{"formula": "polar Pca2_1 Hf₀.₅Zr₀.₅O₂(001) slab between the Ti faces of two TiN(111) electrodes shorted together", "case": "8 cation planes thick, ordered alloy, rock-salt TiN strained to fit the film, abrupt single-domain model, polarization counted from cubic fluorite, with 1/2 N added for each outermost cation at its top interface", "xc": "LDA on r2SCAN+rVV10 geometries", "remark": "not checked against measurements", "energy difference between the polarities (polarized up minus down) [J/m²]": 0.00}